First-principles data

Compound & Space group & System & Theory & Remark & Result \\
\hline
Co3Pd3In2Bi2 & Pmm2 & - & GGA-PBEsol & - & DOS within ~0.2 eV of E$_F$ 0.752 states/eV per atom; spin polarisation near the Fermi level -26.94 %; highest spin magnetic moment among all atomic sites 1.325 Bohr magnetons \\
Sn$_3$Si$_2$Ge$_5$ & R3m & - & GGA-PBE & - & DOS within ~0.2 eV of E$_F$ 0.071 states/eV per atom \\
NaAu$_4$Sb$_2$ & R$\bar{3}$m & - & GGA-PBEsol & - & DOS within ~0.2 eV of E$_F$ 0.263 states/eV per atom \\
NiSi2 & Fm-3m & - & LDA & - & DOS within ~0.2 eV of E$_F$ 0.303 states/eV per atom; mean Fermi speed 7.005 10⁵ m/s \\
calcium metaplumbate & Pm$\bar{3}$m & - & r²SCAN & doubtful & DOS within ~0.2 eV of E$_F$ 0.066 states/eV per atom \\
CeNi$_4$Si & Cmmm & - & GGA-PBE & doubtful & DOS within ~0.2 eV of E$_F$ 1.024 states/eV per atom \\
TaMoS4 & - & sheet & WC & - & DOS within ~0.2 eV of E$_F$ 0.433 states/eV per atom \\
1T-PtSe2 & P-3m1 & -4.5% biaxial strain in the (0001) plane, other dimensions held & r²SCAN & - & DOS within ~0.2 eV of E$_F$ 0.224 states/eV per atom \\
fcc scandium dihydride & - & (001)-plane biaxial strain: +1% & TPSS & - & DOS within ~0.2 eV of E$_F$ 0.234 states/eV per atom; mean Fermi speed 5.696 10⁵ m/s \\
MAX-phase Ta$_2$GaC & - & uniaxial strain ε = -0.5% along [0001] & GGA-PBEsol & - & DOS within ~0.2 eV of E$_F$ 0.393 states/eV per atom \\
corundum V2O3 & R-3c & +1.5% biaxial strain in the (0001) plane, other dimensions held & GGA-PBEsol & doubtful & DOS within ~0.2 eV of E$_F$ 0.324 states/eV per atom; spin polarisation near the Fermi level 39.58 % \\
MoAl & Cmmm & - & revTPSS & - & DOS within ~0.2 eV of E$_F$ 0.544 states/eV per atom; mean Fermi speed 6.238 10⁵ m/s \\
Ni$_3$Zn$_3$Ge$_2$ & Pmm2 & - & LDA+SOC & - & DOS within ~0.2 eV of E$_F$ 0.370 states/eV per atom \\
SrCdOsO$_4$ & I4mm & - & r²SCAN & - & DOS within ~0.2 eV of E$_F$ 0.382 states/eV per atom \\
Ca$_3$Hf$_3$Cd$_2$C$_2$ & P$\bar{4}$m2 & biaxially strained by +3% in the (001) plane, cell otherwise fixed & GGA-PBEsol & doubtful: the average over energy may be far from the value at the Fermi level itself, and can even change the other way & DOS within ~0.2 eV of E$_F$ 0.855 states/eV per atom \\
ZrWN2 & R-3m & - & GGA-PBEsol & - & DOS within ~0.2 eV of E$_F$ 0.443 states/eV per atom; mean Fermi speed 6.320 10⁵ m/s \\